Simulation summary

an extra Mg atom in amorphous SiOₓ with x = 1.5, charge +2, Fermi level at mid-gap, mean over cells' lowest sites by r2SCAN meta-GGA (remark: not checked against measurements; the glass is a bond-switching model; the glass settled further in some cells) → dissolution energy relative to bulk Mg 1.61 eV, solution energy with a gas-phase Mg atom as reference -0.10 eV